Q: What does r²SCAN+rVV10 give for amorphous B64Si19Al17 oxynitride with 50% N (remark: a learned potential made the glass)?
A: The electronic dielectric constant is 2.99 and the static dielectric constant is 5.61.

Q: What does r²SCAN+rVV10 give for a-Si:H (24 at.% H, density 2.129 g/cm³) (remark: a learned potential made the glass)?
A: The electronic dielectric constant is 14.0 and the static dielectric constant is 15.4.